Computed values

With GGA-PBEsol, we obtain for Bi$_{3}$RhZrIr$_{3}$O$_{14}$ (R-3m) a density of 10.19 g/cc, a ΔE vs. competing phases of 40 meV per atom and a Fermi-level density of states of 0.38 per eV per atom.
With r²SCAN, we obtain for orthorhombic Ca2 Ga1 La1 S5 (Cmc21) a density of 3.64 g/cc, a ΔE vs. competing phases of 52 meV per atom and an energy of cohesion of 4.84 eV/atom.
Calculations on Sc$_{7}$Ta$_{2}$Al$_{7}$ (Fmm2) with r²SCAN yield a density of 4.71 g/cc, a ΔE vs. competing phases of 23 meV per atom, an energy of cohesion of 4.73 eV/atom and a Fermi-level density of states of 0.52 per eV per atom.
With r²SCAN, we obtain for La$_{2}$HfO$_{4}$ (P3m1) a density of 7.06 g/cc, a ΔE vs. competing phases of 83 meV per atom, an energy of cohesion of 7.06 eV/atom and a Fermi-level density of states of 0.07 per eV per atom.
With r²SCAN, we obtain for Be$_{2}$SiON$_{2}$ (Cmc2$_{1}$) a density of 3.17 g/cc, a ΔE vs. competing phases of 28 meV per atom and an energy of cohesion of 6.01 eV/atom.
Calculations on ScMoO$_{2}$ (P-1) (spin-restricted) with r²SCAN yield a density of 5.71 g/cc, an energy of cohesion of 6.41 eV/atom and a Fermi-level density of states of 0.111 per eV per atom.
Calculations on HfNi$_{3}$B$_{2}$ (P6/mmm) with r²SCAN yield a density of 10.08 g/cc, a ΔE vs. competing phases of 150 meV per atom, an energy of cohesion of 5.92 eV/atom and a Fermi-level density of states of 0.60 per eV per atom.
Calculations on TaMnRu$_{2}$ (Fm-3m) with r²SCAN yield a density of 12.32 g/cc, a ΔE vs. competing phases of -44 meV per atom, an energy of cohesion of 6.32 eV/atom and a Fermi-level density of states of 0.81 per eV per atom.
With r2SCAN+U, we obtain for Ba$_{2}$GaF$_{7}$ (C2/c) (spin-restricted) a density of 5.12 g/cc.
With r²SCAN, we obtain for Cd$_{3}$GaCr$_{8}$AsS$_{15}$ (Pm) a density of 4.25 g/cc and an energy of cohesion of 3.86 eV/atom.
With r2SCAN+rVV10, we obtain for Mo$_{3}$Te$_{5}$ (Pm) a density of 7.49 g/cc, a ΔE vs. competing phases of 37 meV per atom and an energy of cohesion of 4.08 eV/atom.
With r²SCAN, we obtain for MoB$_{2}$O$_{6}$ (P1) a density of 3.20 g/cc and an energy of cohesion of 6.19 eV/atom.